DFT results

Compound  Symmetry  Case  Method  Remark  ΔE_f [eV]
Ti₃AuC  Pm3̄m, no. 221  neutral missing Ti atom, 40-atom cell, chemical potentials of the pure elements  DFT (PBEsol)  doubtful  4.04
MgLaSn  P4/nmm, no. 129  neutral C interstitial defect, 24-atom cell, chemical potentials of the pure elements  SevenNet-0 (machine-learned potential)  -  0.99
Sr₂As  I4/mmm, no. 139  neutral missing Sr atom (8-fold site), 30-atom host supercell, As-rich regime  DFT (PBEsol)  doubtful  -1.49
Pb₂SnSeTe₂  P1, no. 1  neutral antisite Pb on the Sn sublattice (next to 1 Se and 5 Te), 24-atom cell, chemical potentials of the pure elements  HSE06 hybrid DFT  doubtful: it includes the strain energy of another functional's geometry  -0.35
LaRh2CoGa4  R-3m  neutral Rh vacancy, 32-atom cell, from the pure elements  MACE-MPA-0 (machine-learned potential)  -  1.63
TiCo₆Al₅  Cmmm, no. 65  neutral missing Al atom (site 3 of 3), 36-atom cell, chemical potentials of the pure elements  MACE-MPA-0 (machine-learned potential)  -  3.04
TiPdNi₄  F4̄3m, no. 216  neutral antisite Ti on the Pd sublattice, 24-atom cell, chemical potentials of the pure elements  r2SCAN+rVV10  -  -0.91
WMo₃S₇Te  Pm, no. 6  neutral Te self-interstitial, 24-atom cell, chemical potentials of the pure elements  optB88-vdW  doubtful: it includes the strain energy of another functional's geometry  3.18